| compound | symmetry | system | method | remark | result |
|---|---|---|---|---|---|
| BN | F-43m | C on B's site, charge -1, atom: B with 3 N at 1.54 Å and 1 C at 1.61 Å, 1.6 Å from the defect | r2SCAN | - | ground-state partial charge on boron from Bader analysis 2.11 e; Bader charge difference Δq of B (defective minus pristine crystal) -0.08 e |
| bare (0001)-oriented ruthenium surface | - | B atom (bonded to 3 Cl, and to 3 Ru of the surface) of intact adsorbed BCl3, surface concentration Γ = 0.99 nm⁻² | r²SCAN on r²SCAN+rVV10 geometries | at best metastable, as a reacted form is lower | initial-state Bader charge of B (no core hole) 1.26 e; atoms-in-molecules (AIM) charge on B with the core vacancy present and its charge counted 0.09 e; Bader electrons gained by the adsorbate upon core-hole creation (overestimates the charge transfer) 1.04 |